When the aqueous cleavage of the Si-N bond of Si(NH2)(OH)2-N(SiH3)2 (a cluster model of silicon nitride) by HF with H3O⁺ (3 further explicit waters, etchant at 1 mol/L, its parts already together, associative path) is calculated with ωB97M-V/C-PCM//B3LYP-D4 (remark: this method missed its lab check; probably overstates the barrier, as another protonated group would leave first; ωB97M-V's Si-N barriers are far below those from measured etch rates), the ΔG‡ at 25 °C (maximum rise in G from the reactants or any prior minimum) is 33.8 kJ/mol and the decadic logarithm of the Eyring–Polanyi rate per bond in s⁻¹ at 25 °C with the pre-formed etchant complex at 1 mol dm⁻³ is 6.9. When an O atom (bonded to 1 In and 3 Zn; 3.40 Å from the defect) at an O vacancy (charge +2; the missing O was bonded to 2 In and 2 Zn; nearest metals In at 2.2 Å, Zn at 2.5 Å, Zn at 2.5 Å, In at 2.7 Å and In at 3.2 Å) in amorphous oxide of In and Zn in the atomic ratio 1:3 is calculated with LAK on r2SCAN geometries (remark: such values missed their lab check; a learned potential made the glass), the ¹⁷O QCC (C_Q) is 3.90 MHz.